Simulation summary

C5H5F5O2Zn (P-1) by r2SCAN+rVV10 -> O 2p electron count per atom (filled states) 4.7, O 2p-band center vs. VBM (occupied states) -5.07 eV, F 2p electron count per atom (filled states) 5.1, F 2p-band center vs. VBM (occupied states) -6.58 eV
monoclinic Sr₃CeTh₂P₆ (No. 12) by hybrid DFT (HSE06) -> calculated E_gap 1.0 eV
hexagonal LiTb₅Sn₃ (No. 193) by DFT (r2SCAN) -> Drude plasma energy ħΩ_p 2.49 eV, rms electron group velocity at EF 3.35 ×10⁵ m/s, ρλ 28.6 ×10⁻¹⁶ Ω m², minimum plasma frequency 1.68 eV, Drude plasma energy (maximum over directions) 3.60 eV, ρ × λ (best axis) 14.4 ×10⁻¹⁶ Ω m²
orthorhombic Li₂PdH₅ (No. 63) by DFT (r2SCAN) -> 4d-projected local density of states at the Fermi level per eV per palladium atom 0.094, 1s-projected local density of states at the Fermi level per eV per hydrogen atom 0.035
h-yttrium manganate (No. 185) by r2SCAN+U -> conduction-band effective mass 1.00 m_0
monoclinic Sn₃(BF₄)F₅ (No. 14) by r2SCAN+rVV10 shifted to the HSE06 gap -> direct-transition absorption onset at α = 1 × 10⁴ cm⁻¹ 5.47 eV, calculated optical absorption onset relative to Eg 0.07 eV, direct-transition absorption onset at α = 10 × 10⁴ cm⁻¹ 5.56 eV, coefficient of direct absorption for 589 nm light 0.00 per μm, ideal PCE at 0.5 μm absorber thickness (direct transitions only) 0.0 %
tetragonal La₂Mn₂GeSi (No. 99) by r2SCAN + spin-orbit coupling -> magnetocrystalline anisotropy coefficient 0.60 MJ/m³, magneto-crystalline anisotropy energy E_MCA 0.25 meV per magnetic atom
monoclinic LiMnP₂O₇ (No. 5) by r2SCAN+U -> electric field gradient Vzz at Li 0.25 ×10²¹ V/m², asymmetry parameter η of the Li EFG tensor 0.34, absolute value of the nuclear quadrupole coupling constant of lithium 0.238 MHz, max. NQR freq. (Li) 0.122 MHz, electric field gradient Vzz at Mn -4.68 ×10²¹ V/m², asymmetry parameter η of the Mn EFG tensor 0.11
hexagonal FrAs₄O₆Cl (No. 191) by r2SCAN+rVV10 -> electron effective mass in the ab plane 0.39 m_0, electron effective mass along [001] 1.2 m_0
tetragonal NbZnGa (No. 129) by DFT (r2SCAN) -> 400–700 nm absorption cross section per volume of a sphere in water in the small-particle limit 11 μm²/μm³, 700–1350 nm absorption cross section per volume of a sphere in water in the small-particle limit 4.4 μm²/μm³
rhombohedral CaMgAg₂Au₄ (No. 166) by DFT (r2SCAN) -> V/N 19 Å^3/atom
orthorhombic Gd₃UO₄Cl₄ (No. 25), Mössbauer hyperfine parameters of 155Gd by DFT (r2SCAN) -> mean IS (vs. SmPd₃ source) 0.57 mm/s